N_O with added F near the a-SiO₂/a-InGaZnO₄ interface, 6.5 Å into the amorphous InGaZnO4 from interface 1 by HISS (remark: one site in one model; a metastable level in HSE06; the glass itself may hold the carrier; includes a wider rearrangement of the stack; an unsure charge correction; the same calculation in HSE06 missed its lab check) -> E(+3/+2) − E_V, with E_V of amorphous InGaZnO₄ 3.19 eV
near-interface oxygen vacancy in a-Al₂O₃/a-InGaZnO₄, 0.4 Å into the amorphous Al2O3 from interface 2 by TASK (remark: one site in one model; one charge is only metastable; the defect moves or rebonds away from this site; an unsure charge correction; a lower structure may be missing; the same calculation in HSE06 missed its lab check) -> E(+2/+1) − E_V, with E_V of amorphous InGaZnO₄ 4.74 eV